Computed values

Compound & Symmetry & Functional & Result \\
\hline
NiLa₃O & Pm3̄m & SevenNet-l3i5 (machine-learned potential) & longitudinal speed of sound in a polycrystal 3.179 km/s; transverse speed of sound in a polycrystal 1.437 km/s; elastic Debye temperature 163.3 K \\
AgRh₃Cu₆ & Pm & PET-OMat-S (machine-learned potential) & bulk modulus 158 GPa \\